DFT results

HSE06+D3(BJ) predicts that trigonal Zr3S5Te [P3m1] (+1.5% uniaxial strain parallel to [11-20]) has a density of states within about 0.2 eV of the Fermi level of 0.150 states/eV per atom, an energy relative to the unstrained cell of 1.928 meV/atom and a uniaxial stress, positive in tension of 1.837 GPa.

r2SCAN+D3(BJ) predicts that orthorhombic ordered Zr1.5Ti1.5Te2 [Amm2] (+1% uniaxial strain parallel to [100]) has a lowest optical phonon at the zone centre (negative if imaginary) of 62.76 cm⁻¹.